At the DD-r2SCANH level, SnSrO$_{2}$ [#59] shows a computed band gap of 2.4 eV.
At the HSE06 hybrid DFT level, AlGaPSb [#17] shows a computed band gap of 1.1 eV.
At the DFT-LDA level, AuInTe4 [C2/m] (-1.5% biaxial strain in the (001) plane) shows a computed band gap of 0.0 eV.
At the HSE06 hybrid DFT level, AlGa$_{3}$P$_{3}$As [#38] shows a computed band gap of 2.0 eV.
According to HISS, Ta2Si [I4/mcm] (+2.4% uniaxial strain along [100]) has a computed band gap of 0.0 eV. Experiment gives unstrained Ta2Si (I4/mcm) a band gap of 0 eV (metallic, no gap).
According to LDA (VWN), ZnTe [F-43m] (-1.5% biaxial strain in the (001) plane) has a computed band gap of 1.0 eV. When unstrained ZnTe (F-43m) is measured, the band gap is 2.26 eV (298 K).
According to HISS, ZnSc$_{2}$GeN$_{4}$ [#82] (+2.4% biaxial strain in (110), no Poisson relaxation) has a computed band gap of 4.5 eV.
According to GGA-PBEsol, BiAg$_{2}$AsO$_{6}$ [#5] (uniaxial [100] strain of +2.4%, laterally clamped) has a computed band gap of 0.0 eV.
At the HSE06 hybrid DFT level, GaCd$_{2}$LiS$_{4}$ [#121] (+3% biaxial strain in (001), no Poisson relaxation) shows a computed band gap of 2.9 eV.
At the HSE06 hybrid DFT level, SnInAu [#46] shows a computed band gap of 0.0 eV.
At the HSE06 hybrid DFT level, Ca2SnPb3Te6 [C2] shows a computed band gap of 1.4 eV.
According to HISS+SOC, HgLiRbTe$_{2}$ [#67] has a computed band gap of 2.4 eV.